Computed values

AM05 predicts that FeB-type hafnium monosilicide ((001) in-plane biaxial strain of +0.5%) has a density of states within about 0.2 eV of the Fermi energy of 0.221 states/eV per atom.